First-principles data

Within r2SCAN, Sr2Ag3In in Cm, No. 8 is found to have a shortest bond length from Ag to its first coordination sphere of 2.828 angstrom and a longest Ag–X distance (X = first-shell neighbor) of 3.612 angstrom.